Compound, Symmetry, System, Theory, Remark, Result
sapphire (alumina), -, "Sb replacing Al (SbAl), charge +1, spin 1/2, about C3 symmetry, nucleus: Al with 6 O at 1.81 to 1.98 Å, 2.93 Å from the atom with the most spin, mean of 3 alike", DD-PBE0 on HSE06 geometries, this charge is never the stable one, ²⁷Al quadrupolar coupling constant -3.70 MHz; net spin within the atom's Voronoi cell -0.001 electrons
cubic Al2Ca, #227, Al monovacancy (VAl), r2SCAN + dilute-defect thermodynamics, this method missed its lab check on diffusion in compounds, "effective defect formation energy E_f,eff from the local Arrhenius slope of concentration at 300 °C, stoichiometric compound 1.34 eV; effective formation energy at 300 °C with 0.2 at.% excess Al 1.79 eV; effective formation energy at 300 °C with 0.2 at.% excess Ca 0.68 eV"
O_i in a-In-Ga-Zn-O (In:Ga:Zn = 4:2:3), -, "Fermi level at the CBM, chemical potential set by ½O2, site forming a peroxide-type O–O dimer in the 0 charge state, one atom with bond lengths of 1.91 Å to Zn and 2.18 Å to In, the other 2.22, 2.28 and 2.31 Å to In", DFT-r2SCAN, "a learned potential made the glass; not checked against measurements, and a related check on crystals missed; one site in one model", formation energy in charge state 0 0.85 eV; formation energy in charge state -2 -0.97 eV
fcc Rh(100) with one adsorbed Cl atom per cell, -, 116 Å² surface cell, LAK + Boltzmann transport, the same calculation in r2SCAN missed its lab check, "drift-momentum loss fraction 1 − p on electron scattering (specular = 0) 0.576; Δρ·d per surface, thick-film limit 3.80 μΩ cm nm; diffuse surface scattering cross section per defect 15.7 Å²; resistivity-thickness product increment from surface defects, per unit areal density (1 nm⁻²), referenced to the clean surface 1.04 μΩ cm nm"
bare Pt(111), -, "one impact of a neutral 6.8 eV Xe atom, incident at 45° from the normal, on a line that passes 1.61 Å from Pt at the top and 1.20 Å from Pt at the top, slab at 0 K, at the moment of the greatest force on the projectile", r2SCAN molecular dynamics, "one trajectory, not a mean", "net force on the projectile 6.4 eV/Å; projectile distance to the closest platinum atom 2.31 Å; depth z of the projectile (z = 0 at the topmost host atom, z > 0 below) -2.08 Å; kinetic energy of the projectile 4.95 eV"
β-Si3N4(0001) surface with 6.0 NH2 and 6.0 NH groups per nm², -, surface N atom (bonded to 3 Si; 2.9 Å below the surface's top heavy atom; one of 12 alike), r2SCAN+rVV10, -, d_N-Si 1.73 Å
amorphous InGaZnO4 of low density (5.24 g/cm³), -, "O atom (bonded to 1 Ga and 2 Zn; to 1 In, 1 Ga and 2 Zn without the defect; 2.41 Å from the defect) at interstitial H (charge -1; as a hydroxyl; nearest metals Ga at 2.4 Å, Zn at 2.5 Å, Ga at 3.1 Å, Ga at 3.6 Å and Zn at 3.6 Å)", LAK on r2SCAN geometries, "such values missed their lab check; a learned potential made the glass; it may ionize in a larger cell; metals trap two of the electrons, and in HSE06 such forms are almost never as stable as charge +1; includes a lasting rearrangement of the glass; the sign means little, as η is near 1", oxygen-17 quadrupolar coupling C_Q -4.58 MHz
"bare, unpassivated NiSi(010) (space group No. 62, Pnma setting, b shortest)", -, "Cl atom (bonded to Si of the surface) of reacted SiH3Cl (split into SiH3 (on Ni and Si) and Cl (on Si)), at a coverage of 0.89/nm²", r2SCAN ΔSCF on r2SCAN+rVV10 geometries, "its lab check passed, but had no case like this; the thin slab distorts; the surface is metastable, as it has a lower form; other products may be lower", "Cl 2p3/2 core-level binding energy (CLBE, Fermi-level reference, aligned to one measured peak) 198.76 eV"
post-reaction complex for the gas-phase silyl transfer AlH(CH3)2 + Si2Cl6 → AlH(SiCl3)(CH3) + SiCl3CH3, -, in the singlet electronic state, PBE0-D3(BJ)//ωB97X-D3(BJ), not checked against measurements, "H(298 K) − ΣH(free reactants, 298 K) -80.5 kJ/mol"
gas-phase reaction AsMe2(NHMe) → AsMe2 + NHMe, -, -, a collision-limit estimate on PBE0-D3(BJ), not checked against measurements, "maximum possible log10 k∞ at 200 °C, k∞ in s⁻¹ -8.6; maximum possible log10 k∞ at 300 °C, k∞ in s⁻¹ -3.8; maximum possible log10 k∞ at 400 °C, k∞ in s⁻¹ -0.5"
amorphous 10:1:1 indium-gallium-zinc oxide, -, "O atom (bonded to 3 In and 1 Ga at 2.10 to 2.17 Å), quenched, defect-free, sample ID 2", r2SCAN with semicore states, such values missed their lab check; a learned potential made the glass, oxygen-17 quadrupolar coupling C_Q 2.25 MHz
a-GaZnO (Ga:Zn = 1:1), -, "Ga atom (bonded to 5 O; 3.71 Å from the defect) at interstitial H (charge -1; as a hydroxyl; nearest metals Ga at 2.4 Å, Ga at 2.5 Å, Zn at 2.5 Å, Ga at 2.7 Å and Ga at 2.9 Å)", HSE06 on r2SCAN geometries, "such values missed their lab check; a learned potential made the glass; metals trap two of the electrons, and in HSE06 such forms are almost never as stable as charge +1; includes a lasting rearrangement of the glass", ⁷¹Ga quadrupole coupling C_Q (eQV_zz/h) 15.8 MHz